Computed values

monoclinic Al$_{4}$As$_{3}$Ga$_{2}$N$_{3}$ [Cm, no. 8], under uniaxial strain of -1% in the [010] direction by PET-OMat-S (machine-learned potential) => V/N 16 Å³/atom
monoclinic PtSe$_{4}$V [C2/m, no. 12] by N12 => magnetic moment per atom 0.2 μB/atom
rhombohedral Cr$_{2}$HfN$_{5}$Ti$_{2}$ [R3m, no. 160] by DFT-LDA => density of states N(E) averaged over approximately E$_{F}$ ± 0.2 eV 0.434 states/eV per atom, spin polarisation near the Fermi level 1.77 %, largest single-site spin moment (m$_{max}$) 2.208 μ_B
tetragonal As$_{2}$Ga$_{3}$P [I$\bar{4}$m2, no. 119] by r²SCAN+D3(BJ) => formation enthalpy -0.5 eV atom⁻¹
trigonal CaNa$_{2}$Se$_{2}$ [P$\bar{3}$m1, no. 164] by GGA-PBEsol => directionally averaged hole effective mass (harmonic mean) 1.090 m0
tetragonal HfIr$_{4}$TiZn$_{2}$ [I$\bar{4}$m2, no. 119], (001) plane strained biaxially by +1.6% by PET-OMat-S (machine-learned potential) => V/N 15 Å³/atom
orthorhombic In$_{4}$NbRh$_{6}$Ti [Pmmm, no. 47] by r²SCAN => density of states N(E) averaged over approximately E$_{F}$ ± 0.4 eV 0.636 states/eV per atom, energy difference ΔE with respect to the I4/mmm ordered configuration -0.477 meV atom⁻¹
cubic CrIr$_{3}$ [Pm$\bar{3}$m, no. 221] by PET-OMat-S (machine-learned potential) => formation enthalpy -0.2 eV atom⁻¹
SrO [P63/mmc], -1% biaxial strain in the (11-20) plane by HSE06+BSE => median optical transition energy E$_{med}$ 7.916 eV
orthorhombic FeNi$_{4}$Pt$_{3}$ [Pmm2, no. 25] by GGA-PBEsol => formation enthalpy -0.1 eV atom⁻¹
tetragonal AsP$_{3}$Sb$_{4}$Y$_{8}$ [I4/mmm, no. 139] by r²SCAN => density of states N(E) averaged over approximately E$_{F}$ ± 0.4 eV 0.100 states/eV per atom
C2Br3N [P21/c], at 1.5 GPa by rVV10 => V/N 23 Å³/atom
trigonal MgSeTe$_{2}$Zn$_{2}$ [P3m1, no. 156] by GGA-PBEsol => directionally averaged hole effective mass (harmonic mean) 0.243 m0, modulus of rigidity (Hill average) 19.24 GPa, VRH-averaged elastic modulus E 50.91 GPa, elastic stiffness coefficient c$_{11}$ 76.73 GPa, elastic stiffness coefficient c$_{12}$ 33.11 GPa
Pb2ZnO2Cl2 [C2/m], +3% biaxial strain in the (001) plane by DFT-LDA => calculated smallest direct gap 2.291 eV
In2Al5Sb6As [R3m] by r²SCAN (remark: doubtful: the gap is so narrow that the bands may be inverted) => m$_{e}$* 0.14 m0
rhombohedral F$_{6}$GaRu [R$\bar{3}$, no. 148] by GGA-PBEsol => lowest Γ-point phonon frequency excluding acoustic modes (imaginary reported as negative) 142.0 cm^-1